We ran PBE+D3(BJ) on SnPtS2Se2 (Pm, #6) and found that its avg. interlayer spacing is 5.338 angstrom. We ran rVV10 on Bi4S3Se3 (Pm) and found that its avg. interlayer spacing is 11.71 angstrom. When SnCuO2 (Cm, #8) is calculated with rev-vdW-DF2, the avg. interlayer spacing is 9.586 angstrom. We ran PBE+D3(BJ) on WMoS3Se (Cm, #8) and found that its avg. interlayer spacing is 6.121 angstrom. We ran PBE+D3(BJ) on In2SeS (C2/m) and found that its avg. interlayer spacing is 4.066 angstrom. We ran r2SCAN+D3(BJ) on WSSe (Cm, #8) and found that its avg. interlayer spacing is 6.393 angstrom. When CdNiCl4 (C2/m, #12) is calculated with rVV10, the avg. interlayer spacing is 5.651 angstrom. We ran PBE+D3(BJ) on HfSnS2Se2 (Pm, #6) and found that its avg. interlayer spacing is 5.976 angstrom.